Hf2Cu2Ga3 [Cmcm], (041) surface by DFT-r2SCAN => surface energy 1.78 J/m2
Co₈Ir(4 1 1) slab [I4/mmm, No. 139] by DFT-r2SCAN => surface energy 2.55 J/m2
Bi3SbTe6 [Cm], (20-1) surface by r2SCAN+D4 => surface energy 0.36 J/m2
MgNiGe₂O₆(1 1 0) slab [C2/c, No. 15] by r2SCAN+U => surface energy 1.01 J/m2
InAl₂N₃(1 9 0) slab [Cmc2₁, No. 36] by DFT-r2SCAN => surface energy 2.02 J/m2
In₂SnBr₆(02-21) slab [R3, No. 146] by r2SCAN+rVV10 => surface energy 0.20 J/m2
Zr₈C₂O(1 0 0) slab [C2/m, No. 12] by r2SCAN+rVV10 => surface energy 2.10 J/m2
Cu5O2(PO4)2 [P-1], (11-1) surface by r2SCAN+U+rVV10 => surface energy 1.07 J/m2
Sc2Ni2Si [Immm], (001) surface, no spin by DFT-PBEsol => surface energy 1.46 J/m2
Ti2GaGe3 [Amm2], (111) surface by DFT-r2SCAN => surface energy 1.39 J/m2
CaTi₂Rh₃(0 0 1) slab [P4/mmm, No. 123], terminated at a different atomic plane by DFT-r2SCAN => surface energy 1.58 J/m2
Hf₃Cu₄Si₂(20-21) slab [P-62m, No. 189] by DFT-PBEsol => surface energy 2.22 J/m2
NaAg₇Ga₈O₁₆(1 0 -2) slab [P1, No. 1] by DFT-r2SCAN => surface energy 1.01 J/m2
ZnCr₂O₄ (zinc chromite) [Fd-3m, No. 227], (1 0 0) surface plane by DFT-r2SCAN (remark: may be polar) => surface energy 1.97 J/m2
CaB₄S₇(1 0 1) slab [Pmn2₁, No. 31] by DFT-r2SCAN (remark: may be polar) => surface energy 0.49 J/m2
Gd2Sn [P63/mmc], (21-30) surface by DFT-r2SCAN => surface energy 1.00 J/m2
Y₇MoNi₈Bi₈(3 3 1) slab [F-43m, No. 216] by DFT-r2SCAN => surface energy 1.10 J/m2
CuPd5Se8 [F-43m], (100) surface by DFT-r2SCAN => surface energy 0.57 J/m2
MnSiB(0 0 1) slab [P2₁/m, No. 11] by DFT-r2SCAN => surface energy 2.07 J/m2
Ti3AlC2 [P63/mmc], (20-21) surface by DFT (LDA) => surface energy 2.54 J/m2
Y₃Cu₂Al₇(0001) slab [R-3m, No. 166] by DFT-r2SCAN => surface energy 1.54 J/m2
WCd₁₁As₂₄(1 1 1) slab [C222, No. 21] by r2SCAN+rVV10 (remark: perhaps lowered by a distortion) => surface energy 0.62 J/m2
CsDyZnSe₃(1 1 0) slab [Cmcm, No. 63] by r2SCAN+rVV10 => surface energy 0.55 J/m2
Nb₂FeB₂(1 0 0) slab [P4/mbm, No. 127] by DFT-r2SCAN => surface energy 3.32 J/m2